Calculations on BiReO₅ in #2 with HSE06 yield a computed direct gap E_g^dir of 3.43 eV.
Calculations on GaAl4As5 in I-4 with HSE06 yield a computed direct gap E_g^dir of 2.55 eV and a computed band-gap energy (incl. SOC) of 1.96 eV.
Calculations on EuP₅O₁₄ in #14 with HSE06 yield a computed direct gap E_g^dir of 3.44 eV.
With HSE06, we obtain for KVF₆ in #206 a computed direct gap E_g^dir of 5.20 eV.
With HSE06, we obtain for CaSi2B2O8 in Pnma a computed direct gap E_g^dir of 7.68 eV.
Calculations on Al₃SbTe₃ in #4 with HSE06 yield a computed direct gap E_g^dir of 1.85 eV and a computed band-gap energy (incl. SOC) of 1.64 eV.
Calculations on NaH₂PO₄ in #14 with HSE06 yield a computed direct gap E_g^dir of 7.34 eV.
With r2SCAN+U, we obtain for Co3Sb4O6F6 in R3 a computed direct gap E_g^dir of 2.95 eV.